DFT results

compound	case	method	remark	core-level C 1s binding-energy shift (relative to C bonded to H, 2 C and Ru in gaseous Ru(chd)(CO)3, 1.43, 1.51 and 2.22 Å from its heavy neighbours) [eV]	initial-state part of the C 1s shift (relative to C bonded to H, 2 C and Ru in gaseous Ru(chd)(CO)3, 1.43, 1.51 and 2.22 Å from its heavy neighbours) [eV]	final-state (screening) part of the C 1s shift (relative to C bonded to H, 2 C and Ru in gaseous Ru(chd)(CO)3, 1.43, 1.51 and 2.22 Å from its heavy neighbours) [eV]
hydroxylated α-cristobalite SiO2(101) (single silanols, 4.9 OH/nm²)	C atom (in C8H8O2Ru; bonded to H, 2 C and Ru; one of 4 alike) of the adsorbed product of the step Ru(chd)(CO)3 → Ru(chd)(CO)2* + CO (chd = 1,3-cyclohexadiene), coverage 0.61 per nm²	r²SCAN ΔSCF on r²SCAN+rVV10 geometries	not checked against measurements; the product may have lower forms	-0.32	0.11	-0.43